Crystal & Case & Method & Remark & Result \\
\hline
Co(CO)$_{2}$(NO) on the Co/Si-terminated (110) surface of CoSi$_{2}$ & - & rev-vdW-DF2 & - & longest C-O bond length within the adsorbate 1.17 Å; Co-N bond length within the adsorbate 1.82 Å; N-O bond length within the adsorbate 1.39 Å \\
amorphous In-Ga-Zn oxide (In:Ga:Zn = 2:1:3) & O atom (bonded to 2 In and 2 Zn; 2.66 Å from the defect) at an O vacancy holding two H (charge 0; as two H on metals; the missing O was bonded to 3 In and 1 Zn; nearest metals In at 2.0 Å, Zn at 2.3 Å, In at 2.5 Å, In at 2.5 Å and Zn at 2.6 Å) & LAK on r2SCAN geometries & such values missed their lab check; a learned potential made the glass & quadrupole coupling C_Q of ¹⁷O 1.24 MHz \\
non-crystalline In–Ga–Zn oxide with [In]:[Ga]:[Zn] = 1:1:4 & O atom (bonded to 1 In, 1 Ga and 1 Zn; 3.28 Å from the defect) at an O vacancy holding one H (charge -1; as H on metal; the missing O was bonded to 1 In and 3 Zn; nearest metals Zn at 1.7 Å, Zn at 1.9 Å, Zn at 2.0 Å, In at 2.4 Å and Zn at 3.6 Å) & r²SCAN & not checked against measurements; a learned potential made the glass; it may ionize in a larger cell; metals trap two of the electrons, and in HSE06 such forms are almost never as stable as charge +1; includes a lasting rearrangement of the glass; without the cell's charged background, about 0.2 eV higher per unit of positive charge; with the core hole its sign may differ & initial-state O 1s binding-energy shift (relative to its element's mean in the defect-free film) -0.39 eV; initial-state O 1s binding-energy shift (relative to the same atom without the defect) 0.21 eV \\
Pd_i in amorphous InGaZnO$_{4}$ & q = +2, midgap Fermi level, mean over the most stable site in each supercell & r²SCAN & not checked against measurements; a learned potential made the glass & solution energy (against bulk Pd) -0.03 eV; solution energy (against a free Pd atom) -4.13 eV \\